formula, space group, case, functional, remark, result
skutterudite iridium triarsenide, -, p-type transport, HSE06 with spin–orbit coupling, -, highest power factor over relaxation time (300 K) 1.2 ×10¹⁰ W/(m K² s); highest power factor over relaxation time (600 K) 3.3 ×10¹⁰ W/(m K² s); highest power factor over relaxation time (900 K) 6.1 ×10¹⁰ W/(m K² s)
Mg2Ga2Se2S3, P-3m1, electrons, r2SCAN with spin–orbit coupling, -, Seebeck coefficient at 900 K (doping 1e+18 per cm³) -513 μV/K; Seebeck coefficient at 900 K (doping 1e+19 per cm³) -324 μV/K; Seebeck coefficient at 900 K (doping 1e+20 per cm³) -185 μV/K
Ge3LaOs, I4mm, -, PBEsol with spin–orbit coupling, -, superconducting gap 0.020 meV; London penetration depth 64 nm; coherence length 3700 nm; Sommerfeld coefficient with phonon enhancement 6.6 mJ/(K² mol of formula units); states of both spins at Fermi level 0.41 per eV per atom; plasma energy 3.6 eV
BaCu2O2, I41/amd, -, r2SCAN, -, compliances at 0 K (S11 + S12) 11.4 1/TPa; compliances at 0 K (S13) -4.84 1/TPa; compliances at 0 K (S33) 10.6 1/TPa
Ru2Sc, P63/mmc, -, r2SCAN, -, mean linear thermal expansion (1000 K) 8.6 ppm/K
O6PtTeZn, P-31c, free carriers (electrons), r2SCAN with spin–orbit coupling, -, Seebeck coefficient at 900 K (doping 1e+18 per cm³) -561 μV/K; Seebeck coefficient at 900 K (doping 1e+19 per cm³) -367 μV/K; Seebeck coefficient at 900 K (doping 1e+20 per cm³) -202 μV/K; Seebeck coefficient at 900 K (doping 1e+21 per cm³) -108 μV/K
CaAl4O7, C2/c, at 300 K, r2SCAN, -, lattice thermal conductivity 9.7 W/(m K); isotopically pure lattice thermal conductivity 9.7 W/(m K); lattice thermal conductivity in 100 nm grains 6.4 W/(m K); lattice thermal diffusivity 4.3 mm²/s; isochoric heat capacity 2.22 MJ/(m³ K); heat capacity weighted anharmonic linewidth percent of frequency 1.2
GeHg2O4, Fddd, 300 K, r2SCAN+rVV10, -, lattice thermal conductivity within one 100 nm grain (a) 1.9 W/(m K); lattice thermal conductivity within one 100 nm grain (b) 1.1 W/(m K); lattice thermal conductivity within one 100 nm grain (c) 3.9 W/(m K)
CeFN, P4/nmm, -, r2SCAN, -, isochoric specific heat at 298 K 0.365 J/(g K)
Cu2O5Sc2Se2Sr3, I4/mmm, -, r2SCAN, has imaginary modes, most imaginary phonon frequency -66 cm-1; highest phonon frequency 812 cm-1; highest longitudinal phonon frequency at gamma 812 cm-1
Cu2NiO4, I41/a, -, r2SCAN+U, -, calculated band gap 0.75 eV
ZnMnAl4Se8, P-4, -, r2SCAN+rVV10 and HSE06, -, largest longitudinal e 0.14 C/m²; largest longitudinal d 2.0 pC/N; largest shear d 4.5 pC/N; size of hydrostatic d 0.0 pC/N; largest longitudinal g 28.5 mV m/N; largest thickness coupling k2 0.3 %